| Formula | Space group | Functional | Effective mass of electrons at an angle of 24° to [101] [m₀] | Electron effective mass m_e* along the b direction [m₀] | Effective mass of electrons at an angle of 17° to [101̄] [m₀] |
|---|---|---|---|---|---|
| Tl2Sr3I8 | C2/m | r²SCAN+rVV10 | 0.42 | 0.59 | 2.3 |